First-principles data

Q: What does WC give for spinel ZnGa2O4 [Fd-3m]?
A: The energy of formation is -1.83 eV per atom.

Task: estimate the r2SCAN-L result for Ba2CoSbO6 [Fm-3m] (remark: not the ground state).
Answer: energy of formation -2.10 eV per atom